DFT results

crystal; symmetry; system; method; result
trigonal ordered TiMoSe0.5Te3.5; P3m1; constrained to the W2Mo2SeTe7 lattice; DFT-LDA; density of states within about 0.4 eV of the Fermi level 0.559 states/eV per atom
C15 ZrZn2; -; -; optB88-vdW; density of states within about 0.2 eV of the Fermi level 1.280 states/eV per atom
orthorhombic NaCoO2; Pmmn; +2% axial strain in the [001] direction; GGA-PBEsol; calculated band gap 0.0 eV
rhombohedral AlBAsSb; R3m; -; GGA-PBE; mean electron effective mass 0.34 m_e